First-principles data

Compound & Space group & Theory & Energy above hull [meV/atom] & Cohesive energy [eV/atom] & Density [g/cm³] & experiment \\
\hline
monoclinic ZnB₂O₄ (zinc metaborate) & C2/c, #15 & DFT (r2SCAN) & 62 & 5.89 & 4.47 & ZnB2O4 (phase not stated): density 4.2 g/cm³ (single crystal) \\